scalar-relativistic r2SCAN gives a neutral Na atom interacting with a neutral Ga atom in vacuum (lowest electronic state found, spin-unrestricted) a spin-squared expectation value ⟨S²⟩ at 0.15 Å of 0.00, a spin-squared expectation value ⟨S²⟩ at 0.2 Å of 0.00, a spin-squared expectation value ⟨S²⟩ at 0.25 Å of 2.01, a spin-squared expectation value ⟨S²⟩ at 0.3 Å of 2.01, a spin-squared expectation value ⟨S²⟩ at 0.35 Å of 2.01 and a spin-squared expectation value ⟨S²⟩ at 0.4 Å of 2.00. TASK on r2SCAN geometries predicts that InAs (F-43m) with Si on 1.56% of the As sites (2.8×10²⁰ cm⁻³) (periodic array of neutral dopants, at the undoped r2SCAN+rVV10 lattice, no spin-orbit coupling) (remark: not checked against measurements) has a valence band maximum relative to the Fermi level of 0.115 eV and a depth of EF below the CB edge of 0.757 eV. RPBE on rescaled r2SCAN geometries predicts that one N atom captured by the Ni monovacancy in NiSi in Pnma, orthorhombic (N next to 3 Si and 1 Ni, including the vacancy's formation, N taken from NH3 with release of H2, removed Ni referred to the pure element) (remark: not checked against measurements) has an E_sol (no ZPE) of 3.17 eV and a heat of solution with the ZPE correction calculated in r2SCAN of 2.78 eV. RPBE//r2SCAN+rVV10 predicts that Si₀.₅Ge₀.₅(100)-(2×1) with one H per dimer atom, after taking up 0.8 HF per nm² (1.23 nm² cell) (remark: a rebuilt layer, which a real surface needn't reach; one random arrangement of the alloy; r2SCAN+rVV10 missed its lab check on level shifts) has a ΔV_vac relative to the unmodified surface, referenced to the bulk-like potential in the slab interior of 0.06 eV. HSE06 predicts that amorphous indium gallium zinc oxide (In:Ga:Zn = 5:1:3 in atomic ratio) with interstitial hydrogen (mean over 7 sites with 1 In + 1 Zn around the site) (remark: a learned potential made the glass; probably too shallow; leaves out levels buried in the valence band) has a position of the filled H Kohn–Sham state relative to the CBM at charge -1 of -1.55 eV. r2SCAN-D4/SMD//B3LYP-D4 gives the aqueous oxidation of the Si-Si bond of SiH3-SiH3 (a cluster model of silicon) by HO2⁻ (3 further explicit waters, etchant at 1 mol/L, multistep oxidation) (remark: this method missed its lab check) a ΔGRC relative to isolated reactants (T = 25 °C) of 26.6 kJ/mol, a Gibbs free energy of the first transition state (Si-O bond formation) relative to the separated reactants at 25 °C of 31.7 kJ/mol, a Gibbs free energy of the intermediate (bond intact) relative to the separated reactants at 25 °C of 20.3 kJ/mol, a Gibbs free energy change from the free reactants to the second transition state (Si–O bond forms as the Si–Si and O–O bonds break) at 25 °C of 22.7 kJ/mol and a ΔG(separated reactants → product complex) at 25 °C of -499.6 kJ/mol. harmonic transition-state theory on r2SCAN+rVV10//rev-vdW-DF2 gives the reaction CHCO* → CHC* + O* on Ru(0001) precovered with 11.8 O per nm² (1.02 nm² cell) (remark: the same calculation in rev-vdW-DF2 missed its lab check on clean surfaces' barriers) a log10 of the reverse rate coefficient in s⁻¹ per surface site at 300 °C, for unit coverages of the reacting species of -3.6. GGA-PBEsol predicts that the band of the symmetric Si-N stretch of N bonded to two C and Si (one mode per cell) at the reacting site after the step O-H* + SiMe2(NMe2)2 → O-SiMe(NMe2)2* + CH4 on low-cristobalite SiO₂(101) (single-silanol coverage: 4.9 nm⁻²) (1.6 nm² cell) (remark: the product may have lower forms) has a mean bond length ⟨r⟩ of the stretching bonds of 1.755 Å. r2SCAN-D4//ωB97X-D3(BJ) gives the electron-induced ionization and fragmentation of an isolated FeI₂(CO)₃ molecule into a rearranged FeI₂(CO)₂⁺ ion and a neutral CO fragment (2 outgoing electrons) (remark: not checked against measurements; a ground state's spin is unsure) a 0 K thermochemical threshold energy of 9.49 eV. ωB97X-D3(BJ) gives gaseous OsCp2⁺ (doublet, cation of: bis(cyclopentadienyl)osmium) a Hirshfeld partial charge on osmium of 0.32 e, a Hirshfeld partial charge on each cyclopentadienyl group of 0.34 e, a Hirshfeld ρs(Os) of 0.88 and a Hirshfeld spin population on each cyclopentadienyl ligand of 0.06. one-shot HSE06 on r2SCAN+rVV10 orbitals and geometries gives a free-standing (10-10) film of 4 cation layers cut from wurtzite (P63mc) ZnO (bare) (remark: not checked against measurements; the k-mesh can miss a band edge) a mean IE of the two faces of 7.00 eV, an E_vac − E_CBM averaged over both faces of 4.42 eV and a computed electronic band gap (counting any surface states) of 2.57 eV. LDA predicts that polar orthorhombic (Pca21) Hf0.5Zr0.5O2 with Ce on 12.5% of the cation sites ((001) film at -2% biaxial strain, one quasi-random Hf14Zr14Ce4O64 cell, single domain, axis 1 the long one and 3 along the polarization as counted from fluorite) (remark: not checked against measurements) has a 33 component of the piezoelectric stress tensor e of -1.05 C/m2, a 31 component of the piezoelectric stress tensor e of -0.32 C/m2, a 32 component of the piezoelectric stress tensor e of -1.47 C/m2, a 15 component of the piezoelectric stress tensor e of 0.13 C/m2 and a 24 component of the piezoelectric stress tensor e of 0.89 C/m2.